First-principles data

Within r2SCAN+rVV10, monoclinic ZnIn2Te2Se2 (No. 5) (at 600 kelvin) is found to have a κ_L ∥ a (within one 100 nm grain) of 1.7 W m-1 K-1, a κ_L along b in a single 100 nm grain of 1.2 W m-1 K-1 and a lattice thermal conductivity along the c axis within a single 100 nm grain of 1.4 W m-1 K-1.
rhombohedral Mg2CoF6 (No. 146) (at 300 kelvin) was studied in r2SCAN+U, where its κ_L ∥ a (within one 100 nm grain) equals 4.3 W m-1 K-1, its κ_L along b in a single 100 nm grain equals 4.3 W m-1 K-1 and its lattice thermal conductivity along the c axis within a single 100 nm grain equals 3.9 W m-1 K-1.
Within r2SCAN meta-GGA, tetragonal CaHfV2O8 (No. 119) (at 300 kelvin) is found to have a κ_L ∥ a (within one 100 nm grain) of 3.5 W m-1 K-1, a κ_L along b in a single 100 nm grain of 3.5 W m-1 K-1 and a lattice thermal conductivity along the c axis within a single 100 nm grain of 4.1 W m-1 K-1.
LiHgPO4 (P-421m) (at 300 K) was studied in r2SCAN+rVV10, where its κ_L ∥ a (within one 100 nm grain) equals 4.2 W m-1 K-1, its κ_L along b in a single 100 nm grain equals 4.2 W m-1 K-1 and its lattice thermal conductivity along the c axis within a single 100 nm grain equals 1.1 W m-1 K-1.
Within r2SCAN meta-GGA, tetragonal CaAg2O4 (No. 88) (at 300 kelvin) is found to have a κ_L ∥ a (within one 100 nm grain) of 6.5 W m-1 K-1, a κ_L along b in a single 100 nm grain of 6.5 W m-1 K-1 and a lattice thermal conductivity along the c axis within a single 100 nm grain of 7.6 W m-1 K-1.
orthorhombic BaY2Se4 (No. 62) (at 600 kelvin) was studied in r2SCAN+rVV10, where its κ_L ∥ a (within one 100 nm grain) equals 0.87 W m-1 K-1, its κ_L along b in a single 100 nm grain equals 1.8 W m-1 K-1 and its lattice thermal conductivity along the c axis within a single 100 nm grain equals 0.92 W m-1 K-1.
monoclinic K2NaBP2 (No. 12) (at 300 kelvin) was studied in r2SCAN+rVV10, where its κ_L ∥ a (within one 100 nm grain) equals 0.73 W m-1 K-1, its κ_L along b in a single 100 nm grain equals 1.1 W m-1 K-1 and its lattice thermal conductivity along the c axis within a single 100 nm grain equals 0.94 W m-1 K-1.
Within r2SCAN+rVV10, As2SeS2 (P21/c) (at 300 K) is found to have a κ_L ∥ a (within one 100 nm grain) of 0.62 W m-1 K-1, a κ_L along b in a single 100 nm grain of 1.0 W m-1 K-1 and a lattice thermal conductivity along the c axis within a single 100 nm grain of 1.7 W m-1 K-1.
CoAsS (Pca21) (at 300 K) was studied in r2SCAN meta-GGA, where its κ_L ∥ a (within one 100 nm grain) equals 16 W m-1 K-1, its κ_L along b in a single 100 nm grain equals 14 W m-1 K-1 and its lattice thermal conductivity along the c axis within a single 100 nm grain equals 18 W m-1 K-1.
monoclinic BaTi2F10 (No. 15) (at 300 kelvin) was studied in r2SCAN meta-GGA, where its κ_L ∥ a (within one 100 nm grain) equals 1.3 W m-1 K-1, its κ_L along b in a single 100 nm grain equals 0.78 W m-1 K-1 and its lattice thermal conductivity along the c axis within a single 100 nm grain equals 1.4 W m-1 K-1.
Within r2SCAN meta-GGA, orthorhombic BaCu2O3 (No. 65) (at 300 kelvin) is found to have a κ_L ∥ a (within one 100 nm grain) of 6.5 W m-1 K-1, a κ_L along b in a single 100 nm grain of 4.5 W m-1 K-1 and a lattice thermal conductivity along the c axis within a single 100 nm grain of 2.4 W m-1 K-1.
Within r2SCAN meta-GGA, K2TiO3 (Cmcm) (at 300 K) is found to have a κ_L ∥ a (within one 100 nm grain) of 1.1 W m-1 K-1, a κ_L along b in a single 100 nm grain of 1.4 W m-1 K-1 and a lattice thermal conductivity along the c axis within a single 100 nm grain of 4.3 W m-1 K-1.